DFT results

CH3CH2I* → CH2CH2I* + H* on Mo(110) already carrying 2.7 × 10¹⁴ CH2CHCH2/cm², slab area 1.12 × 10⁻¹⁴ cm² per cell by r2SCAN+rVV10//rev-vdW-DF2 (remark: the same calculation in rev-vdW-DF2 missed its lab check on clean surfaces' barriers; the barrier may be too high, as the path starts above the reactants' lowest state; any barrier to entering the layer is left out; the saddle is mainly another motion than the bond's breaking; further bonds break past the saddle) -> transition-state energy relative to the gas-phase reactant -0.82 eV
reaction Ru(C2H5)Cp(CO)2* → Ru(C2H5)Cp(CO)* + CO* on Ru(0001) precovered with 1.9 (Cp) per nm², slab area 1.59 × 10⁻¹⁴ cm² per cell by RPBE//rev-vdW-DF2 -> transition-state energy relative to the gas-phase reactant 0.19 eV, transition-state energy relative to that on the clean surface, both referenced to the gas phase 0.48 eV